Computed values

formula; case; functional; remark; result
clean (001) surface of silicon with 2×1 periodicity; reaction NH3(g) → NH2* + H* (dissociative adsorption) at the two atoms of one dimer (bare Ge and bare Ge), 2.36 nm² supercell; HSE06-D3(BJ)//r²SCAN+rVV10; "r2SCAN+rVV10 missed its lab check on barriers; the adsorbed state is at another site"; activation energy with respect to the adsorbed reactant 1.84 eV
amorphous SiO2 with 4.1 F per nm²; "etch step (*O)SiF3 + CF4(g) → *OCF3 + SiF4(g) (CF4 breaking the last Si-O back bond; once the site has reacted with 1 HF), at the Si that starts bonded to F at 1.56, F at 1.57, F at 1.57 and O at 1.61 Å, whose 1.61 Å bond breaks, 1.45 nm² cell"; r²SCAN+rVV10; "this method missed its lab check on barriers; one patch of a glass that a learned potential made; one site of one small amorphous model; the surface is metastable, as it has a lower form"; "reaction barrier measured from the adsorbed initial state 2.95 eV; ΔETS vs. isolated reactants 2.74 eV; reverse barrier from the adsorbed products 3.14 eV; overall Ea (max. rise from any state to a later one, incl. desorption) 2.95 eV"
clean (001) surface of silicon with 2×1 periodicity; reaction 2 As (top layer) → As2(g) + a dimer vacancy (desorption of a group V dimer) at the two atoms of one dimer (bare As and bare As), 2.36 nm² supercell; r²SCAN+rVV10; "not checked against measurements; its electronic state is in doubt; no saddle was found"; Ea 5.37 eV
H-covered Si(110) surface, apart from the reacting sites; reaction Si2H6(g) → SiH3* + SiH3* (dissociative adsorption) at two bonded surface atoms (bare Si and bare Si), 1.25 nm² supercell; rev-vdW-DF2//r²SCAN+rVV10; r2SCAN+rVV10 missed its lab check on barriers; "activation energy with respect to the adsorbed reactant 0.41 eV; energy of the transition state above the separated reactants -0.04 eV; energy barrier of the reverse step 2.30 eV; energetic span δE, max(Ej − Ei) with state j after state i 0.41 eV"
a-Si₃N₄ with 4.3 NH₂/nm² and 4.3 NH/nm²; reaction Mo(PhEt)2 → Mo(PhEt)* + PhEt (Mo(PhEt)2 = bis(ethylbenzene)molybdenum), surface cell area 1.16 nm²; HSE06-D3(BJ)//r²SCAN+rVV10; "r2SCAN+rVV10 missed its lab check on barriers; a lower path may exist; crowded by its periodic images; from a constrained structure, not a true saddle; its edge-sharing tetrahedra may be unusually reactive; one patch of a glass that a learned potential made; the slab has a lower form"; energy barrier with respect to the adsorbed state 1.87 eV
bare W(110) surface; "reaction MoO2(acac)2 → C10H13MoO6* + H* (by C-H scission; MoO2(acac)2 = bis(acetylacetonato)dioxomolybdenum), surface cell area 1.48 nm²"; r²SCAN+rVV10; "this method missed its lab check on barriers; other bonds change too; the adsorbed molecule has a nearly broken bond"; energy barrier with respect to the adsorbed state 0.00 eV
Ge(100)-(2×1) with one OH and one H per dimer, all OH on the same side of the dimer row; reaction O-H* + MoO2Cl2 → O-MoO2Cl* + HCl (first ligand exchange), 1.28 nm² supercell; RPBE//r²SCAN+rVV10; r2SCAN+rVV10 missed its lab check on barriers; "activation energy with respect to the adsorbed reactant 0.72 eV; energy of the transition state above the separated reactants 0.81 eV; reverse barrier from the adsorbed products 0.28 eV; effective energy barrier including the desorption step (largest climb from any state to any later state) 0.81 eV"
H-terminated InP(001)-(2×2); "reaction Ga(CH3)3(g) + H* → Ga(CH3)2* + CH4(g) (exchange with a surface group; the molecule's C atom bonds to the surface group's H atom, and the rest of the molecule stays on the surface) at a surface P atom, 1 H/dimer, cell area 1.39 nm²"; HSE06-D3(BJ)//r²SCAN+rVV10; not checked against measurements; "activation energy with respect to the adsorbed reactant 1.01 eV; energy of the transition state above the separated reactants -0.10 eV; reverse barrier from the adsorbed products 1.30 eV"
bare (1̄11) surface of monoclinic HfO₂; etch step CCl4(g) → CCl3 (near the surface, with no covalent bond to it) + Cl (on 1 Hf), where the CCl3 is held as a cation (CCl4 breaking its C-Cl bond), 1.31 nm² supercell; r²SCAN+rVV10; "not checked against measurements; the saddle may be that of another motion"; "reaction barrier with respect to the adsorbed reactant 1.00 eV; ΔETS (relative to the separated reactants) 0.14 eV; Eb,rev 0.11 eV; highest overall barrier between any state and a later state on the energy profile 1.00 eV"
amorphous Ta2O5 with 4.7 OH per nm²; "reaction MoCl5 → MoCl4* + Cl* at a full inhibitor layer of aniline (bound by aniline + OH* → C6H6N* + H2O; 3.9 per nm²), 1.27 nm² cell"; HSE06-D3(BJ)//r²SCAN+rVV10; "not checked against measurements; from a constrained structure, not a true saddle; its electronic state is in doubt; one patch of a glass that a learned potential made; the adsorbed precursor is ionized, so this holds only at about one per cell; the constraint may raise the top; the slab has a lower form"; energy barrier with respect to the adsorbed state 1.96 eV
bare Mo(110); reaction phenol → C6H5O* + H* (by C-H scission), 1.12 nm² cell; optB88-vdW//r²SCAN+rVV10; r2SCAN+rVV10 missed its lab check on barriers; "energy barrier with respect to the adsorbed state 0.92 eV; saddle-point energy relative to the isolated reactants -1.56 eV"
amorphous MoO3 with 4.1 OH per nm² (a model of molybdenum's native oxide); reaction Mo(cht)(CO)3 → Mo(cht)(CO)2* + CO (Mo(cht)(CO)3 = tricarbonyl(cycloheptatriene)molybdenum), 1.46 nm² cell; optB88-vdW//r²SCAN+rVV10; "r2SCAN+rVV10 missed its lab check on barriers; an electron probably moves on adsorption; from a constrained structure, not a true saddle; one patch of a glass that a learned potential made"; energy barrier with respect to the adsorbed state 0.31 eV
GaN(0001), with three Cl for every four top Ga atoms; etch step *GaCl2 + *N + HF(g) + HF(g) → *GaCl2-F + *N-H + HF(g) (HF splitting its H-F bond over GaCl2 and N, with a second HF as the proton's relay), 1.05 nm² supercell; r²SCAN+rVV10; "not checked against measurements; a higher saddle may lie on the way; other bonds change too; the polar slab has an unscreened field; the saddle covers only a later part of the step"; "reaction barrier with respect to the adsorbed reactant 1.86 eV; ΔETS (relative to the separated reactants) 0.66 eV; overall activation barrier including product desorption (maximum energy increase from any state to a subsequent one) 1.86 eV"
hydroxylated bixbyite In₂O₃(111) with 3.4 bridging OH/nm²; reaction O-H* + In(acac)3 → O-In(acac)2* + Hacac (first ligand exchange), 1.78 nm² supercell; ωB97M-V//r²SCAN+rVV10; "r2SCAN+rVV10 missed its lab check on barriers; crowded by its periodic images"; "activation energy with respect to the adsorbed reactant 0.59 eV; energy of the transition state above the separated reactants -1.55 eV; reverse barrier from the adsorbed products 0.17 eV"
a-Al₂O₃ (7.2 OH/nm²); reaction Mo(PhEt)2 → Mo(PhEt)* + PhEt (Mo(PhEt)2 = bis(ethylbenzene)molybdenum), surface cell area 2.22 nm²; rev-vdW-DF2//r²SCAN+rVV10; "r2SCAN+rVV10 missed its lab check on barriers; a lower path may exist; one patch of a glass that a learned potential made; other bonds change too; the saddle may be that of another motion; the slab has a lower form"; "energy barrier with respect to the adsorbed state 2.25 eV; saddle-point energy relative to the isolated reactants 1.29 eV"
H-passivated 4H-SiC(0001) with one H atom per top-layer Si; reaction Si-H* + BuSH → Si-SBu* + H2 (BuSH = butanethiol), surface cell area 0.98 nm²; optB88-vdW//r²SCAN+rVV10; "r2SCAN+rVV10 missed its lab check on barriers; on the hexagonally stacked one of this polytype's two terraces"; "energy barrier with respect to the adsorbed state 2.26 eV; saddle-point energy relative to the isolated reactants 1.75 eV"